Computed values

crystal & symmetry & case & theory & result \\
\hline
La2Se5Sn(1 0 0) & Pbam, orthorhombic & 4.0 Å thick layer & hybrid DFT (HSE06) & ionization potential 6.47 eV \\
K2PtCl6-type Cl6K2Ti(1 1 1) & - & 22.5 Å thick layer & r²SCAN+rVV10 & electron affinity 4.62 eV \\
Cs2Se4Sn2Sr & C2/m, monoclinic & V_Se^{0} (7-fold site), supercell size: 27 atoms, reference: pure elements & r²SCAN+D3(BJ)-ATM & formation energy 2.90 eV \\
BaCa3Pd & Pm-3m, cubic & V_Ba^{0}, supercell size: 40 atoms, reference: pure elements & SevenNet-0 (machine-learned potential) & formation energy 0.21 eV \\
CGe3Y5 & P63/mcm, hexagonal & Sn_Ge, x_Sn = 8.33% & DFT (PBEsol) & density of states within about 0.4 eV of the Fermi level 0.557 states/eV per atom \\
Co2Mo4NbTa2 & C2/m, monoclinic & - & EV93 & magnetic moment 0.33 μB/atom \\
RuV3Zr2 & P63/mmc, hexagonal & - & HSEsol & density of states within about 0.4 eV of the Fermi level 0.691 states/eV per atom \\
post-perovskite GeMgO3 & Cmcm, orthorhombic & Zn_Ge, site fraction 1/6 & DFT (r2SCAN) & net spin moment of the cell 2 μB; largest spin moment on one atom 0.316 μB \\